Compound; Space group; System; Functional; Remark; ²⁹Si a_iso [MHz]; A_dip(²⁹Si) (A∥ = A_iso + 2A_dip) [MHz]
silicon (Si); -; substitutional In impurity paired with a Ni interstitial (In_Si–Ni_i), charge 0, spin 1/2, about Cs symmetry, nucleus: Si with 4 Si at 2.33 to 2.36 Å, 4.47 Å from the atom with the most spin, mean of 2 alike; HSE06 hybrid DFT; the isotropic part lacks core polarization; -18.6; -3.06
4H-silicon carbide; -; Cl-for-C substitution paired with a Ti-for-Si substitution (Cl_C–Ti_Si), 4H polytype, charge 0, spin 1/2, on the quasi-cubic site of C and the quasi-cubic site of Si, about Cs symmetry, nucleus: Si with 4 C at 1.83 to 1.90 Å, 3.23 Å from the atom with the most spin, mean of 2 alike; PBEsol on HSE06 geometries; "the ground state is unsure; the isotropic part lacks core polarization"; -15.9; -0.93
beta-silicon nitride; #176; Ag-for-Si substitution (Ag_Si), charge -1, spin 1, about Cs symmetry, nucleus: Si with 4 N at 1.69 to 1.74 Å, 3.19 Å from the atom with the most spin, mean of 2 alike; HSE06 hybrid DFT; the isotropic part lacks core polarization; 6.50; -0.82